First-principles data

r2SCAN+SOC run on (110)-oriented tetragonal LaMg8 surface (I4/mmm), 20.3 Å thick (remark: doubtful: it includes the strain energy of another functional's geometry) finished: surface energy per unit area = 0.8 J/m^2
vdW-DF-cx run on (001)-oriented orthorhombic NiNbSi surface (Pnma), 14.0 Å thick (remark: doubtful: it includes the strain energy of another functional's geometry) finished: surface energy per unit area = 3.2 J/m^2
HSE06 run on (010)-oriented orthorhombic Na2CsH3 surface (Immm), 9.5 Å thick finished: surface energy per unit area = 0.2 J/m^2
r2SCAN+rVV10 run on (100)-oriented monoclinic NiTi2As surface (P2_1/m), 9.3 Å thick finished: surface energy per unit area = 2.0 J/m^2
r2SCAN run on (10-10)-oriented hexagonal IrBaO3 surface (P6_3mc), 4.9 Å thick finished: surface energy per unit area = 0.6 J/m^2
PET-MAD-S 1.6 (machine-learned potential) run on Cu2GeSTe2 (Imm2), (100) surface, 4.2 Å film finished: surface energy per unit area = 0.3 J/m^2
LDA run on HfTiSi (Pnma), (010) surface, 9.1 Å film (remark: doubtful: it includes the strain energy of another functional's geometry) finished: surface energy per unit area = 2.4 J/m^2
r2SCAN+D3(BJ)+SOC run on (11-20)-oriented hexagonal AlAuNb surface (P-6m2), 8.7 Å thick (remark: doubtful: it includes the strain energy of another functional's geometry) finished: surface energy per unit area = 2.1 J/m^2